DFT (PBE) gives Ta2MoWSi8 (space group C222) an average volume per atom of 14.3 Å³ per atom. DFT (r2SCAN) gives YSc4N5 (space group C2/m) ((001) plane strained biaxially by +1%) a computed smallest valence-to-conduction band gap at the same k-point of 1.206 eV.